DFT results

[r²SCAN+rVV10 with HSE06 band edges] CeO2(111)/Bi2O2Se(101) heterojunction: conduction offset (film less substrate) = 0.22 eV
[r²SCAN+rVV10 with HSE06 band edges] PbS(110)/cubic La2O3(110) heterojunction (remark: this method missed its lab check): conduction offset (film less substrate) = -2.31 eV
[r²SCAN+rVV10 with HSE06 band edges] tetragonal PbTiO3(100)/Bi2In4S9(100) heterojunction (remark: this method missed its lab check): conduction offset (film less substrate) = 0.64 eV
[r²SCAN+rVV10 with HSE06 band edges] PbTe(111)/Mg3Sb2(0001) heterojunction (remark: this method missed its lab check): conduction offset (film less substrate) = -0.11 eV